Simulation summary

## Fm-3m Ir(100) on P-43n Ag3PO4(100)
r²SCAN+rVV10 results
remark: this method failed a lab check: work of separation
interfacial work of separation: 2.43 J/m^2

## CuAl(001) [C2/m]/ThOS(001) [P4/nmm] junction
r²SCAN+rVV10 results
remark: this method failed a lab check: work of separation
interfacial work of separation: 1.16 J/m^2

## Ta(110) [Im-3m]/La2Si2O7(011) [P21/c] junction
r²SCAN+rVV10 results
remark: this method failed a lab check: work of separation
interfacial work of separation: 1.23 J/m^2

## Bi3Se4(0001) [R-3m]/CaSnO3(0001) [R-3] junction
r²SCAN+rVV10 results
remark: this method failed a lab check: work of separation
interfacial work of separation: 0.317 J/m^2